First-principles data

compound	space group	case	theory	theoretical bandgap energy [eV]
cubic Sc6MgZnO2	Fm-3m, #225	(110) plane strained biaxially by +1.6%	HSEsol	0.0
tetragonal IrCo2Ni	I4/mmm, #139	-	PBEsol+DMFT	0.0
orthorhombic B4NP2As	Pmm2, #25	external pressure of 2 GPa	vdW-DF-C09	0.0
hexagonal Zr2InN	P63/mmc, #194	strained +4.5% in shear between [0001] and [1-100]	HSE06	0.0
orthorhombic Mo2ReSnS8	Pmm2, #25	Pmm2 configuration, 0% heteroatomic pairs	HSEsol	0.0
Hg5Se4Te	R3m	on the lattice of Cd5Se4Te	HSE06	0.0
NiSb4Te7	P-3m1	at 6 GPa	optPBE-vdW	0.0
Pu3Al	P4mm	+3.6% biaxial strain in the (001) plane	HSE06	0.0
tetragonal Hf3Ga2	P4/mbm, #127	using the Hf3Si2 cell parameters	HSE06	0.0
rhombohedral Ga5N3P2	R3m, #160	-	PBEsol	0.0
tetragonal TiNbAs	P4/nmm, #129	using the TiNbSb cell parameters	PBEsol	0.0
monoclinic V9Nb2	C2/m, #12	-	r²SCAN	0.0
trigonal InAlAs2	P3m1, #156	-	r2SCAN+D3(BJ)-ATM	0.9
orthorhombic MgSiB4	Cmmm, #65	-	TM	0.0
Cd3HgS2Te2	Pm	-	PBE0	1.2
downeyite (SeO2)	-	-2.4% strain applied along the [100] axis	GW (G0W0 from r2SCAN)	5.4
WCl6	R-3	at 1.5 GPa	LDA	1.6
Cs3MoO3H3	R3	-	r²SCAN	3.3
Ag2CaSiS4	Pmn21	+3% biaxial strain in the (001) plane	B3LYP	3.2
monoclinic Zr6Si2BC	C2/m, #12	-	r²SCAN	0.0
orthorhombic ZrSc5AlAs2	Amm2, #38	-	OFR2	0.0
monoclinic KrF3	P21/c, #14	-	r2SCAN+D3(BJ)	3.0
rhombohedral Nb4Mo2Co7	R3m, #160	(0001) plane strained biaxially by +1.2%	PBEsol	0.0
tetragonal La4Ni6Au2SiGe7	I-42m, #121	+2% equibiaxial strain in (001), other strain components zero	PBEsol	0.0
tetragonal SrO2	I4/mmm, #139	-	rSCAN	3.4
p-chloranil (C6Cl4O2)	-	(001) plane strained biaxially by +1.5%	SCAN0	3.5
monoclinic UCu2P2O10	C2/m, #12	-	HSE06	3.9
tetragonal La2Ni2SnSiAs2	P4mm, #99	(001) plane strained biaxially by +0.5%	r²SCAN	0.0
trigonal Li2MoF6	P312, #149	(0001) plane strained biaxially by -1.5%	LDA	0.0
K2H4FeS2O10	P-1	-	PBEsol+DMFT	4.9
cubic Os3Si	Fm-3m, #225	-	HSE06	0.0
C2H4N4	P21/c	at 1 GPa	evGW0@PBEsol	8.0